Relaxed structures from a DFT study of these cases:
- (ethylcyclopentadienyl)(pyrrolyl)ruthenium adsorbed on a full inhibitor layer of acetic acid (bound by AcOH → C2H3O2* + ½ H2; 5.6 per nm²) on bare TiN(100)
- the reaction Ru(EtCp)(NC4H4) → C11H12NRu* + H* (by C-H scission, on the surface's metal atoms; Ru(EtCp)(NC4H4) = (ethylcyclopentadienyl)(pyrrolyl)ruthenium) at a full inhibitor layer of acetic acid (bound by AcOH → C2H3O2* + ½ H2; 5.6 per nm²) on bare TiN(100)
- the reaction [C2H3O2]* + Ru(EtCp)(NC4H4) → EtCp* + [C2H3O2]Ru(NC4H4)* (Ru(EtCp)(NC4H4) = (ethylcyclopentadienyl)(pyrrolyl)ruthenium) at a full inhibitor layer of acetic acid (bound by AcOH → C2H3O2* + ½ H2; 5.6 per nm²) on bare TiN(100)
- the reaction Ru(EtCp)(NC4H4) → Ru(EtCp)* + NC4H4* (Ru(EtCp)(NC4H4) = (ethylcyclopentadienyl)(pyrrolyl)ruthenium) at a full inhibitor layer of acetic acid (bound by AcOH → C2H3O2* + ½ H2; 5.6 per nm²) on bare TiN(100)
- (ethylcyclopentadienyl)(pyrrolyl)ruthenium adsorbed on a full inhibitor layer of acetic acid (bound by AcOH → C2H3O2* + ½ H2; 5.6 per nm²), less one molecule per cell, on bare TiN(100)
- the reaction Ru(EtCp)(NC4H4) → C11H12NRu* + H* (by C-H scission, on the surface's metal atoms; Ru(EtCp)(NC4H4) = (ethylcyclopentadienyl)(pyrrolyl)ruthenium) at a full inhibitor layer of acetic acid (bound by AcOH → C2H3O2* + ½ H2; 5.6 per nm²), less one molecule per cell, on bare TiN(100)

They can include metastable forms and reference structures, such as a clean host or a free molecule. Learned potentials proposed many of the starting structures, and made any amorphous part.

A slab (C29H40N81O18RuTi80), relaxed in r2SCAN+rVV10 with the first 80 atoms held:
249
Lattice="13.3585 0 0 0 13.3585 0 0 0 27.5" pbc="T T F"
N 0 0 6
N 6.679 0 6
Ti 4.676 0.668 6
Ti 11.355 0.668 6
N 2.672 1.336 6
N 9.351 1.336 6
Ti 0.668 2.004 6
Ti 7.347 2.004 6
N 5.343 2.672 6
N 12.023 2.672 6
Ti 3.34 3.34 6
Ti 10.019 3.34 6
N 1.336 4.008 6
N 8.015 4.008 6
Ti 6.011 4.676 6
Ti 12.691 4.676 6
N 4.008 5.343 6
N 10.687 5.343 6
Ti 2.004 6.011 6
Ti 8.683 6.011 6
N 0 6.679 6
N 6.679 6.679 6
Ti 4.676 7.347 6
Ti 11.355 7.347 6
N 2.672 8.015 6
N 9.351 8.015 6
Ti 0.668 8.683 6
Ti 7.347 8.683 6
N 5.343 9.351 6
N 12.023 9.351 6
Ti 3.34 10.019 6
Ti 10.019 10.019 6
N 1.336 10.687 6
N 8.015 10.687 6
Ti 6.011 11.355 6
Ti 12.691 11.355 6
N 4.008 12.023 6
N 10.687 12.023 6
Ti 2.004 12.691 6
Ti 8.683 12.691 6
Ti 0 0 8.112
Ti 6.679 0 8.112
N 4.676 0.668 8.112
N 11.355 0.668 8.112
Ti 2.672 1.336 8.112
Ti 9.351 1.336 8.112
N 0.668 2.004 8.112
N 7.347 2.004 8.112
Ti 5.343 2.672 8.112
Ti 12.023 2.672 8.112
N 3.34 3.34 8.112
N 10.019 3.34 8.112
Ti 1.336 4.008 8.112
Ti 8.015 4.008 8.112
N 6.011 4.676 8.112
N 12.691 4.676 8.112
Ti 4.008 5.343 8.112
Ti 10.687 5.343 8.112
N 2.004 6.011 8.112
N 8.683 6.011 8.112
Ti 0 6.679 8.112
Ti 6.679 6.679 8.112
N 4.676 7.347 8.112
N 11.355 7.347 8.112
Ti 2.672 8.015 8.112
Ti 9.351 8.015 8.112
N 0.668 8.683 8.112
N 7.347 8.683 8.112
Ti 5.343 9.351 8.112
Ti 12.023 9.351 8.112
N 3.34 10.019 8.112
N 10.019 10.019 8.112
Ti 1.336 10.687 8.112
Ti 8.015 10.687 8.112
N 6.011 11.355 8.112
N 12.691 11.355 8.112
Ti 4.008 12.023 8.112
Ti 10.687 12.023 8.112
N 2.004 12.691 8.112
N 8.683 12.691 8.112
Ti 4.677 0.67 10.22
N 9.357 1.332 10.241
Ti 0.654 2.012 10.249
Ti 7.341 1.999 10.214
N 5.343 2.672 10.244
Ti 3.339 3.342 10.225
Ti 10.036 3.354 10.24
N 8.018 4.002 10.243
Ti 6.011 4.677 10.205
N 4.005 5.347 10.247
Ti 1.995 6.008 10.229
Ti 8.681 6.006 10.221
N 6.675 6.681 10.247
Ti 11.364 7.337 10.229
Ti 4.665 7.356 10.218
N 9.352 8.01 10.25
Ti 0.668 8.684 10.223
Ti 7.344 8.684 10.22
Ti 3.345 10.023 10.227
Ti 10.017 10.014 10.219
N 1.34 10.69 10.245
Ti 6.012 11.357 10.213
Ti 12.687 11.356 10.219
Ti 2.005 12.704 10.225
Ti 8.682 12.67 10.231
N 0.005 0.001 10.264
Ti 11.374 0.664 10.253
N 2.669 1.344 10.258
N 12.021 2.672 10.271
N 1.333 4.006 10.27
Ti 12.691 4.672 10.266
N 10.689 5.346 10.267
N 0.001 6.677 10.268
N 2.668 8.017 10.255
N 12.021 9.349 10.254
N 5.343 9.353 10.253
N 8.014 10.682 10.251
N 4.008 12.026 10.252
N 10.686 12.021 10.259
N 6.682 13.356 10.251
Ti 9.354 1.312 12.228
N 6.012 4.676 12.238
N 12.693 11.348 12.248
N 6.013 11.356 12.245
N 4.673 0.701 12.284
N 0.649 1.991 12.333
N 7.366 1.974 12.289
Ti 5.366 2.676 12.339
N 10.003 3.339 12.343
N 3.373 3.357 12.287
Ti 8.008 3.999 12.329
Ti 4.013 5.343 12.341
N 2.017 5.994 12.295
N 8.644 5.997 12.278
Ti 6.664 6.67 12.343
N 4.66 7.376 12.283
N 11.375 7.361 12.301
Ti 9.342 8.011 12.347
N 0.658 8.713 12.289
N 7.351 8.651 12.276
N 3.349 10.026 12.348
N 9.991 9.997 12.285
Ti 1.354 10.68 12.339
N 2.041 12.707 12.286
N 11.35 0.65 12.38
Ti 2.677 1.357 12.364
Ti 12.005 2.691 12.39
Ti 1.337 4.003 12.388
N 12.692 4.686 12.407
Ti 10.685 5.362 12.382
Ti 0.012 6.681 12.392
Ti 2.671 8.023 12.366
Ti 5.342 9.361 12.36
Ti 12.022 9.358 12.36
Ti 8.012 10.679 12.359
Ti 4.014 12.043 12.359
Ti 10.682 12.013 12.376
N 8.682 12.686 12.367
Ti 0.006 13.332 12.369
Ti 6.679 13.352 12.358
O 2.653 1.719 14.408
O 5.699 2.829 14.393
O 1.682 3.748 14.426
O 7.71 3.829 14.373
O 4.291 5.559 14.369
O 10.333 5.666 14.395
O 6.296 6.575 14.394
O 0.321 6.939 14.423
O 9.367 7.695 14.367
O 2.345 7.915 14.379
O 5.696 9.493 14.392
O 11.821 9.648 14.383
O 7.724 10.465 14.376
O 1.301 10.909 14.372
O 10.792 11.648 14.398
O 4.307 12.253 14.383
O 0.304 12.912 14.375
O 6.333 13.231 14.392
N 11.7 2.552 14.687
C 2.403 2.844 14.937
H 9.616 3.052 14.856
C 5.211 6.216 14.935
C 9.633 6.582 14.911
C 0.912 11.965 14.942
C 6.725 3.292 14.96
C 1.287 7.546 14.967
C 6.742 9.922 14.957
C 11.202 10.592 14.956
C 5.29 12.799 14.959
H 0.191 1.605 15.186
C 10.432 2.469 15.254
C 12.517 1.733 15.45
H 4.082 3.481 15.958
C 3.085 3.139 16.239
H 7.952 6.541 16.154
C 10.43 1.544 16.33
C 9.018 6.338 16.256
H 4.414 7.599 16.276
C 4.951 6.648 16.351
C 1.195 7.874 16.43
C 6.851 9.76 16.448
C 10.889 10.414 16.415
C 1.186 12.084 16.417
C 11.764 1.068 16.452
C 6.79 3.236 16.464
H 11.829 6.096 16.452
H 9.937 9.877 16.46
C 5.189 12.96 16.451
H 4.501 0.428 16.641
H 0.787 4.83 16.646
H 9.181 5.309 16.558
H 1.497 8.913 16.565
H 7.468 8.877 16.633
H 2.14 11.61 16.645
H 1.194 13.128 16.725
H 3.194 2.238 16.841
H 6.187 2.415 16.846
H 7.824 3.151 16.795
Ru 11.792 3.224 16.801
H 2.586 3.926 16.795
H 0.191 7.709 16.81
H 9.575 1.252 16.919
H 6.392 4.173 16.864
H 4.308 5.932 16.862
H 5.873 6.814 16.903
H 5.875 9.609 16.901
H 11.648 9.806 16.905
H 7.358 10.621 16.882
H 10.763 11.376 16.907
H 4.761 12.063 16.898
H 6.159 13.187 16.888
H 9.436 7.028 16.993
H 1.896 7.247 16.986
H 0.402 11.557 16.967
H 12.138 0.341 17.154
C 12.056 5.352 17.2
C 13.309 4.668 17.309
H 1.411 2.28 18.067
C 11.177 4.818 18.184
C 13.209 3.699 18.361
H 10.161 5.118 18.376
C 0.908 2.786 18.892
C 11.878 3.793 18.885
H 2.443 4.298 19.166
H 0.424 2.004 19.485
H 11.485 3.191 19.692
C 1.935 3.527 19.749
H 2.691 2.843 20.137
H 1.452 4.02 20.595

A slab (C29H40N81O18RuTi80), relaxed in r2SCAN+rVV10 with the first 80 atoms held:
249
Lattice="13.3585 0 0 0 13.3585 0 0 0 27.5" pbc="T T F"
N 0 0 6
N 6.679 0 6
Ti 4.676 0.668 6
Ti 11.355 0.668 6
N 2.672 1.336 6
N 9.351 1.336 6
Ti 0.668 2.004 6
Ti 7.347 2.004 6
N 5.343 2.672 6
N 12.023 2.672 6
Ti 3.34 3.34 6
Ti 10.019 3.34 6
N 1.336 4.008 6
N 8.015 4.008 6
Ti 6.011 4.676 6
Ti 12.691 4.676 6
N 4.008 5.343 6
N 10.687 5.343 6
Ti 2.004 6.011 6
Ti 8.683 6.011 6
N 0 6.679 6
N 6.679 6.679 6
Ti 4.676 7.347 6
Ti 11.355 7.347 6
N 2.672 8.015 6
N 9.351 8.015 6
Ti 0.668 8.683 6
Ti 7.347 8.683 6
N 5.343 9.351 6
N 12.023 9.351 6
Ti 3.34 10.019 6
Ti 10.019 10.019 6
N 1.336 10.687 6
N 8.015 10.687 6
Ti 6.011 11.355 6
Ti 12.691 11.355 6
N 4.008 12.023 6
N 10.687 12.023 6
Ti 2.004 12.691 6
Ti 8.683 12.691 6
Ti 0 0 8.112
Ti 6.679 0 8.112
N 4.676 0.668 8.112
N 11.355 0.668 8.112
Ti 2.672 1.336 8.112
Ti 9.351 1.336 8.112
N 0.668 2.004 8.112
N 7.347 2.004 8.112
Ti 5.343 2.672 8.112
Ti 12.023 2.672 8.112
N 3.34 3.34 8.112
N 10.019 3.34 8.112
Ti 1.336 4.008 8.112
Ti 8.015 4.008 8.112
N 6.011 4.676 8.112
N 12.691 4.676 8.112
Ti 4.008 5.343 8.112
Ti 10.687 5.343 8.112
N 2.004 6.011 8.112
N 8.683 6.011 8.112
Ti 0 6.679 8.112
Ti 6.679 6.679 8.112
N 4.676 7.347 8.112
N 11.355 7.347 8.112
Ti 2.672 8.015 8.112
Ti 9.351 8.015 8.112
N 0.668 8.683 8.112
N 7.347 8.683 8.112
Ti 5.343 9.351 8.112
Ti 12.023 9.351 8.112
N 3.34 10.019 8.112
N 10.019 10.019 8.112
Ti 1.336 10.687 8.112
Ti 8.015 10.687 8.112
N 6.011 11.355 8.112
N 12.691 11.355 8.112
Ti 4.008 12.023 8.112
Ti 10.687 12.023 8.112
N 2.004 12.691 8.112
N 8.683 12.691 8.112
Ti 4.681 0.667 10.212
Ti 11.374 0.673 10.239
N 9.354 1.331 10.246
Ti 0.643 2.014 10.246
Ti 7.341 2.002 10.214
N 5.344 2.671 10.239
Ti 3.338 3.345 10.216
Ti 10.044 3.348 10.246
Ti 6.013 4.676 10.198
N 4.009 5.349 10.244
Ti 1.996 6.009 10.23
Ti 8.684 6.001 10.221
N 6.677 6.681 10.245
Ti 11.362 7.336 10.233
Ti 4.669 7.355 10.212
N 9.35 8.011 10.25
Ti 0.664 8.68 10.223
Ti 7.345 8.686 10.216
Ti 3.349 10.022 10.219
Ti 10.017 10.016 10.214
N 1.34 10.689 10.238
N 8.014 10.684 10.249
Ti 6.013 11.357 10.212
Ti 12.685 11.357 10.21
N 4.007 12.024 10.246
Ti 2.004 12.701 10.214
Ti 8.679 12.674 10.232
N 6.682 -0.001 10.252
N 2.668 1.341 10.252
N 12.021 2.674 10.274
N 1.332 4.006 10.272
N 8.019 4 10.251
Ti 12.686 4.663 10.282
N 10.69 5.344 10.274
N 0 6.672 10.276
N 2.671 8.019 10.252
N 5.345 9.353 10.251
N 12.02 9.351 10.25
N 10.684 12.024 10.257
N 0.005 13.356 10.262
Ti 9.338 1.315 12.24
N 6.011 4.676 12.231
N 12.691 11.348 12.238
N 6.011 11.357 12.241
N 4.672 0.694 12.27
N 0.649 1.982 12.322
N 7.362 1.971 12.296
Ti 5.345 2.678 12.338
N 9.998 3.336 12.347
N 3.384 3.354 12.285
Ti 4.035 5.363 12.347
N 2.032 5.996 12.293
N 8.636 5.998 12.294
Ti 6.68 6.667 12.345
N 4.664 7.38 12.281
N 11.373 7.373 12.298
N 0.662 8.722 12.301
N 7.348 8.659 12.271
N 3.356 10.029 12.335
N 9.989 10 12.285
Ti 1.349 10.667 12.328
Ti 4.008 12.033 12.349
N 2.041 12.706 12.276
N 11.351 0.643 12.379
Ti 2.686 1.331 12.354
Ti 1.448 3.983 12.375
Ti 7.984 3.976 12.354
Ti 10.577 5.386 12.383
Ti 0.04 6.78 12.385
Ti 2.696 8.026 12.363
Ti 9.338 8.034 12.356
Ti 5.349 9.361 12.361
Ti 12.002 9.378 12.362
Ti 8.013 10.687 12.359
Ti 10.682 12.021 12.373
N 8.675 12.686 12.369
Ti 0.023 13.315 12.378
Ti 6.671 13.355 12.366
Ti 11.986 2.574 12.509
N 12.704 4.704 12.545
H 12.631 4.532 13.57
O 2.67 1.672 14.366
O 5.62 2.855 14.376
O 1.736 3.715 14.404
O 7.635 3.847 14.379
O 4.299 5.575 14.367
O 10.314 5.705 14.391
O 6.302 6.588 14.386
O 0.349 6.993 14.424
O 9.357 7.731 14.358
O 2.377 7.952 14.367
O 5.702 9.506 14.385
O 11.826 9.667 14.379
O 7.725 10.485 14.369
O 1.312 10.903 14.356
O 10.79 11.66 14.389
O 4.266 12.257 14.363
O 0.287 12.887 14.354
O 6.283 13.244 14.385
C 11.795 2.517 14.687
C 2.359 2.758 14.945
C 5.214 6.241 14.932
C 9.65 6.636 14.931
C 0.903 11.95 14.93
C 5.222 12.842 14.946
C 6.605 3.391 14.958
C 1.296 7.649 14.954
C 6.744 9.942 14.954
C 11.222 10.619 14.958
H 9.661 3.087 15.09
H 0.342 1.542 15.33
C 10.541 2.541 15.401
C 12.674 1.765 15.548
H 8.106 0.666 16.095
H 11.939 6.264 16.205
H 8.03 6.447 16.215
H 0.634 9.154 16.214
C 9.118 6.443 16.313
C 4.957 6.699 16.337
H 4.583 7.723 16.251
C 1.115 8.181 16.342
C 2.728 2.874 16.391
H 1.015 5.116 16.424
C 6.849 9.784 16.443
C 10.967 10.48 16.43
C 1.15 12.084 16.406
C 5.098 13.062 16.426
C 6.554 3.483 16.456
H 9.933 10.138 16.539
C 10.625 1.766 16.608
H 3.568 2.222 16.614
H 2.955 3.908 16.644
H 7.353 8.833 16.633
H 1.458 13.106 16.63
H 5.36 0.735 16.656
C 11.958 1.262 16.678
Ru 12.03 3.409 16.747
H 1.904 11.371 16.73
H 5.553 3.771 16.776
H 7.3 4.18 16.829
H 9.472 5.518 16.759
H 4.192 6.089 16.815
H 2.079 8.34 16.821
H 4.09 12.836 16.764
H 9.158 12.817 16.799
H 6.764 2.494 16.87
H 5.871 6.717 16.929
H 9.404 7.284 16.947
H 0.471 7.548 16.944
H 11.627 9.74 16.878
H 5.864 9.752 16.905
H 7.458 10.582 16.867
H 11.053 11.447 16.925
H 0.217 11.896 16.942
H 5.813 12.423 16.945
C 8.595 0.366 17.025
H 1.858 2.564 16.976
C 12.252 5.562 16.961
C 0.182 4.97 17.092
H 12.355 0.654 17.48
C 9.515 1.465 17.56
H 8.94 2.376 17.748
H 7.819 0.119 17.754
N 11.4 5.146 17.965
C 0.108 4.134 18.241
H 9.94 1.163 18.522
H 0.894 3.54 18.679
C 12.133 4.26 18.728
H 11.699 3.799 19.603

A slab (C29H40N81O18RuTi80), relaxed in r2SCAN+rVV10 with the first 80 atoms held:
249
Lattice="13.3585 0 0 0 13.3585 0 0 0 27.5" pbc="T T F"
N 0 0 6
N 6.679 0 6
Ti 4.676 0.668 6
Ti 11.355 0.668 6
N 2.672 1.336 6
N 9.351 1.336 6
Ti 0.668 2.004 6
Ti 7.347 2.004 6
N 5.343 2.672 6
N 12.023 2.672 6
Ti 3.34 3.34 6
Ti 10.019 3.34 6
N 1.336 4.008 6
N 8.015 4.008 6
Ti 6.011 4.676 6
Ti 12.691 4.676 6
N 4.008 5.343 6
N 10.687 5.343 6
Ti 2.004 6.011 6
Ti 8.683 6.011 6
N 0 6.679 6
N 6.679 6.679 6
Ti 4.676 7.347 6
Ti 11.355 7.347 6
N 2.672 8.015 6
N 9.351 8.015 6
Ti 0.668 8.683 6
Ti 7.347 8.683 6
N 5.343 9.351 6
N 12.023 9.351 6
Ti 3.34 10.019 6
Ti 10.019 10.019 6
N 1.336 10.687 6
N 8.015 10.687 6
Ti 6.011 11.355 6
Ti 12.691 11.355 6
N 4.008 12.023 6
N 10.687 12.023 6
Ti 2.004 12.691 6
Ti 8.683 12.691 6
Ti 0 0 8.112
Ti 6.679 0 8.112
N 4.676 0.668 8.112
N 11.355 0.668 8.112
Ti 2.672 1.336 8.112
Ti 9.351 1.336 8.112
N 0.668 2.004 8.112
N 7.347 2.004 8.112
Ti 5.343 2.672 8.112
Ti 12.023 2.672 8.112
N 3.34 3.34 8.112
N 10.019 3.34 8.112
Ti 1.336 4.008 8.112
Ti 8.015 4.008 8.112
N 6.011 4.676 8.112
N 12.691 4.676 8.112
Ti 4.008 5.343 8.112
Ti 10.687 5.343 8.112
N 2.004 6.011 8.112
N 8.683 6.011 8.112
Ti 0 6.679 8.112
Ti 6.679 6.679 8.112
N 4.676 7.347 8.112
N 11.355 7.347 8.112
Ti 2.672 8.015 8.112
Ti 9.351 8.015 8.112
N 0.668 8.683 8.112
N 7.347 8.683 8.112
Ti 5.343 9.351 8.112
Ti 12.023 9.351 8.112
N 3.34 10.019 8.112
N 10.019 10.019 8.112
Ti 1.336 10.687 8.112
Ti 8.015 10.687 8.112
N 6.011 11.355 8.112
N 12.691 11.355 8.112
Ti 4.008 12.023 8.112
Ti 10.687 12.023 8.112
N 2.004 12.691 8.112
N 8.683 12.691 8.112
Ti 4.677 0.67 10.219
Ti 0.652 2.009 10.248
Ti 7.346 1.998 10.221
N 5.343 2.671 10.241
Ti 3.335 3.341 10.222
Ti 10.03 3.349 10.238
N 8.015 4.004 10.243
Ti 6.008 4.676 10.2
N 4.002 5.346 10.243
Ti 1.992 6.007 10.226
Ti 8.681 6.005 10.227
N 6.675 6.681 10.245
Ti 11.369 7.339 10.232
Ti 4.668 7.356 10.211
N 2.669 8.018 10.244
Ti 0.667 8.684 10.221
Ti 7.346 8.683 10.22
N 5.345 9.354 10.25
Ti 3.347 10.028 10.221
Ti 10.017 10.01 10.222
N 1.34 10.691 10.245
Ti 6.016 11.357 10.213
Ti 12.687 11.358 10.225
Ti 2.005 12.704 10.224
Ti 8.685 12.676 10.238
N 0.002 0.001 10.274
Ti 11.369 0.665 10.254
N 2.668 1.343 10.256
N 9.357 1.332 10.251
N 12.019 2.674 10.276
N 1.331 4.005 10.269
Ti 12.692 4.673 10.272
N 10.69 5.346 10.263
N 0.003 6.677 10.274
N 9.354 8.007 10.251
N 12.022 9.35 10.254
N 8.017 10.682 10.252
N 4.01 12.027 10.251
N 10.686 12.02 10.264
N 6.684 13.357 10.253
N 6.002 4.678 12.229
N 6.015 11.356 12.245
N 4.672 0.701 12.282
Ti 9.355 1.319 12.266
N 0.647 1.992 12.328
N 7.362 1.979 12.301
Ti 5.36 2.673 12.335
N 3.369 3.356 12.284
N 9.992 3.356 12.306
Ti 7.993 4.008 12.328
Ti 4.007 5.337 12.333
N 2.017 5.994 12.291
N 8.649 5.993 12.297
Ti 6.655 6.676 12.338
N 4.66 7.377 12.272
N 11.379 7.351 12.312
Ti 2.687 8.026 12.34
Ti 9.349 7.993 12.339
N 7.353 8.649 12.28
N 0.664 8.713 12.285
N 3.354 10.029 12.336
N 9.992 9.987 12.281
Ti 1.354 10.676 12.34
N 12.695 11.348 12.262
N 2.045 12.705 12.278
N 11.347 0.651 12.372
Ti 2.679 1.36 12.362
Ti 11.995 2.687 12.398
Ti 1.328 4.002 12.389
N 12.694 4.688 12.415
Ti 10.688 5.358 12.352
Ti 0.024 6.688 12.408
Ti 5.345 9.364 12.357
Ti 12.023 9.352 12.359
Ti 8.013 10.672 12.36
Ti 4.016 12.042 12.357
Ti 10.681 12.008 12.382
N 8.682 12.683 12.372
Ti 0.01 13.332 12.392
Ti 6.684 13.353 12.361
O 2.422 7.947 14.341
O 2.661 1.717 14.409
O 5.657 2.82 14.389
O 1.667 3.733 14.424
O 7.629 3.893 14.367
O 4.258 5.548 14.36
O 6.243 6.597 14.384
O 9.41 7.626 14.376
O 5.685 9.505 14.387
O 11.823 9.602 14.388
O 7.721 10.46 14.379
O 1.332 10.882 14.377
O 10.745 11.571 14.389
O 4.307 12.262 14.383
O 0.393 12.911 14.382
O 6.336 13.232 14.39
O 10.338 5.585 14.53
O 0.386 7.007 14.451
N 11.524 2.728 14.667
H 9.39 3.068 14.765
C 2.381 2.829 14.947
C 5.161 6.226 14.926
C 0.994 11.958 14.945
H 13.349 1.703 15.001
C 10.207 2.424 15.049
C 6.67 3.31 14.956
C 9.58 6.534 14.967
C 1.36 7.64 14.952
C 6.725 9.939 14.958
C 11.168 10.527 14.952
C 5.288 12.814 14.958
C 12.283 1.679 15.133
C 11.499 0.723 15.738
C 10.173 1.192 15.689
H 7.736 6.502 15.894
H 9.287 0.688 16.048
H 4.015 3.457 16.059
Ru 11.393 4.351 16.083
H 11.838 13.144 16.142
C 8.767 6.336 16.208
C 3.003 3.114 16.283
H 0.723 4.97 16.314
C 4.894 6.669 16.336
H 4.444 7.662 16.252
C 1.27 8.105 16.38
C 10.847 10.337 16.409
C 1.367 12.149 16.388
H 2.218 12.835 16.398
C 5.18 13.014 16.444
C 6.764 3.222 16.455
H 0.356 8.689 16.492
H 10.126 9.518 16.474
C 6.804 9.811 16.454
H 4.588 0.561 16.599
H 8.894 5.343 16.627
H 2.132 8.724 16.614
H 7.786 2.97 16.743
H 12.288 6.939 16.72
H 7.316 8.871 16.674
H 6.062 2.491 16.85
H 2.475 3.898 16.818
H 4.182 6.005 16.824
H 1.662 11.209 16.848
H 10.411 11.237 16.837
H 3.07 2.212 16.889
H 6.536 4.203 16.882
C 13.202 4.899 16.939
H 5.811 6.76 16.916
H 9.026 7.099 16.944
H 5.811 9.773 16.896
H 7.393 10.624 16.874
H 4.651 12.182 16.906
H 0.554 12.622 16.939
H 6.161 13.155 16.892
H 0.741 2.17 17.047
H 11.74 10.04 16.96
H 1.217 7.258 17.064
C 12.247 5.952 17.154
C 12.732 3.709 17.615
C 0.103 2.437 17.888
C 11.178 5.424 17.932
H 12.734 1.627 17.984
C 11.457 4.041 18.171
H 10.312 5.961 18.277
H 10.819 3.347 18.702
H 1.672 3.351 19.089
C 0.939 2.545 19.165
H 1.478 1.614 19.357
H 0.306 2.756 20.029
